First-principles data

Task: estimate the r²SCAN ΔSCF on r²SCAN+rVV10 geometries result for a surface Si atom (bonded to 3 O, and to Br of the adsorbate; 1.5 Å below the adsorbate-free surface's top heavy atom) beside reacted HfBr4 (split into Br3Hf (on O and Si) and Br (on Si)) on dried a-SiO$_2$ slab with a free OH coverage of 1.4 nm⁻² and strained Si exposed at the surface (at a coverage of 0.69/nm²) (remark: its lab check passed, but had no case like this; one small patch, and a learned potential made the glass; the surface is metastable, as it has a lower form; other products may be lower).
Answer: E$_B$(Si 2p3/2) (adsorbate-free surface E$_{vac}$ = 0, calibrated to one experimental line) 109.47 eV, E$_B$(Si 2p3/2) − E$_B$(substrate Si 2p3/2) 0.65 eV, initial-state Si 2p3/2 chemical shift referenced to the substrate signal 1.05 eV and final-state contribution to the Si 2p3/2 core-level shift relative to the substrate peak -0.40 eV

Task: estimate the rev-vdW-DF2//r²SCAN+rVV10 result for the reaction [S]* + Hf(MeCp)2Me(OMe) → Me* + [S]Hf(MeCp)2(OMe)* (Hf(MeCp)2Me(OMe) = methoxo(methyl)bis(methylcyclopentadienyl)hafnium) at a full inhibitor layer of butanethiol (bound by BuSH → C4H9* + S* + ½ H2; 2.7 per nm²) on clean tungsten (110) surface (1.48 nm² supercell) (remark: not checked against measurements; from a constrained structure, not a true saddle).
Answer: E$_{TS}$ − E(separated reactants) 0.73 eV and surface reaction barrier starting from the adsorbed state 1.54 eV

Q: What does rev-vdW-DF2 give for RuO(cymene) adsorbed on Ru(10-15) (cymene: p-cymene) (remark: this method missed its lab check; a bond is so stretched that an adsorbate may be little more than its pieces)?
A: The E$_f$ (vs. Ru(s), CH$_4$(g), H$_2$O(g), H$_2$(g)) is 5.77 eV.

Q: What does HSE06 (relaxed in HSE06) give for N on O's site in amorphous InGaZnO4 of low density (5.24 g/cm³) (at an O site originally bonded to Ga at 1.82 Å, In at 2.15 Å, In at 2.19 Å) (remark: a learned potential made the glass; not checked against measurements, and a related check on crystals missed; the RPA puts such levels lower in energy; one site in one model)?
A: The (-1/+1) level's depth below the conduction band minimum is 0.95 eV.

Q: What does one-shot HSE06 on r²SCAN+rVV10 orbitals and geometries give for a free-standing (001) film of 8 cation layers cut from polar orthorhombic (Pca21) HfO2 (polar axis c, with 1 × (OH⁻ added on the positive face and H⁺ added on the negative face) per 26 Å² cell) (remark: not checked against measurements; sensitive to the arrangement of H; the k-mesh can miss a band edge)?
A: The IP of the P+ surface is 7.47 eV, the IE of the P⁻ face is 7.18 eV, the electron affinity (positive polarization face) is 2.33 eV, the electron affinity of the negative polar surface is 2.04 eV and the calculated band-gap energy (counting any surface states) is 5.14 eV.

Task: estimate the r²SCAN on HSE06 geometries result for Zn on Si's site next to interstitial C in diamond cubic Si (Fd-3m) (charge -1, spin 1/2, about C2v symmetry, nucleus: Si with 1 Zn at 2.29 Å and 3 Si at 2.32 to 2.33 Å, 3.5 Å from the atom with the most spin, mean of 2 alike) (remark: a lower, rearranged state exists; the isotropic part lacks core polarization).
Answer: isotropic part of the ²⁹Si hyperfine tensor -57.8 MHz and ²⁹Si dipolar hyperfine coupling T (A∥ = a$_{iso}$ + 2T) -3.95 MHz

Q: What does ωB97M-V//ωB97X-D3(BJ) give for gaseous MgCl(OiPr) (name: chloro(isopropoxo)magnesium) (remark: not checked against measurements)?
A: The IP_vert is 9.64 eV, the adiabatic ionisation energy is 9.11 eV, the EA_vert is 0.13 eV, the electron affinity (adiabatic) is 0.63 eV and the E(neutral) − E(anion) at the anion's equilibrium geometry is 1.46 eV.

Q: What does optB88-vdW//r²SCAN+rVV10 give for HfCl4 adsorbed on a full inhibitor layer of CF3COOH (bound by CF3COOH → C2O2F3* + ½ H2; 6.1 per nm²) on bare Cu(111) (1.48 nm² cell) (remark: not checked against measurements)?
A: The E$_{ads}$ of the molecule (negative = bound) is -0.49 eV.